Calculated properties

## Cu2 Ga1 In1 S4 [I-4, #82], neutral gallium-on-indium antisite defect, cell size N_atoms = 32
GGA-PBE results
mean outward shift of the defect site's first shell of neighbours: -0.136 Å
largest shift of a host atom: 0.138 Å

## Fe1 K1 La1 O6 Ta1 [P4mm, #99], neutral vacant oxygen site (site 4 of 4), cell size N_atoms = 30
GGA-PBEsol results
remark: not the ground state
mean outward shift of the defect site's first shell of neighbours: -0.173 Å
largest shift of a host atom: 0.312 Å

## Ge6 Si1 Sn1 [P3m1, #156], neutral vacant silicon site, cell size N_atoms = 32
DFT-LDA results
mean outward shift of the defect site's first shell of neighbours: -0.535 Å
largest shift of a host atom: 1.932 Å

## Al1 N2 Sc1 [P4/mmm, #123], neutral vacant aluminum site, cell size N_atoms = 32
r²SCAN results
mean outward shift of the defect site's first shell of neighbours: 0.224 Å
largest shift of a host atom: 0.248 Å

## Al5 As1 In2 P6 [Cm, #8], neutral vacant aluminum site (site 5 of 5), cell size N_atoms = 42
GGA-PBEsol results
mean outward shift of the defect site's first shell of neighbours: -0.634 Å
largest shift of a host atom: 2.192 Å

## Ge3 N8 Si3 [Cc, #9], neutral vacant silicon site (site 1 of 3), cell size N_atoms = 28
GGA-PBE results
mean outward shift of the defect site's first shell of neighbours: 0.156 Å
largest shift of a host atom: 0.344 Å

## Cd2 Mg1 S4 Zn1 [P3m1, #156], neutral vacant zinc site, cell size N_atoms = 32
GGA-PBEsol results
mean outward shift of the defect site's first shell of neighbours: 0.013 Å
largest shift of a host atom: 0.274 Å

## Ba1 O6 Sr1 Ti2 [I4mm, #107], neutral vacant titanium site, cell size N_atoms = 30
GGA-PBEsol results
mean outward shift of the defect site's first shell of neighbours: 0.105 Å
largest shift of a host atom: 0.196 Å

## Ge3 Si2 Sn1 [P1, #1], neutral germanium-on-tin antisite defect (site 2 of 2), cell size N_atoms = 24
GGA-PBEsol results
mean outward shift of the defect site's first shell of neighbours: -0.110 Å
largest shift of a host atom: 0.150 Å

## Cu3 K1 S2 [C2/m, #12], neutral vacant copper site (10-fold site), cell size N_atoms = 36
GGA-PBEsol results
mean outward shift of the defect site's first shell of neighbours: -0.070 Å
largest shift of a host atom: 0.457 Å

## Al1 Co2 Nb1 [P4/mmm, #123], neutral cobalt-on-niobium antisite defect, cell size N_atoms = 32
GGA-PBEsol results
mean outward shift of the defect site's first shell of neighbours: -0.093 Å
largest shift of a host atom: 0.192 Å

## Ge1 N4 Si2 [P21/m, #11], neutral vacant nitrogen site (site 2 of 4), cell size N_atoms = 28
GGA-PBEsol results
mean outward shift of the defect site's first shell of neighbours: -0.110 Å
largest shift of a host atom: 0.232 Å